Computed values

[r2SCAN meta-GGA] Pb dissolved interstitially in low-k organosilicate glass (SiCOH) with two CH3 groups for every three Si, q = +1, average of the lowest-energy sites of the cells (remark: this method missed its lab check; the glass is a bond-switching model): nearest-neighbour distance from Pb = 2.64 Å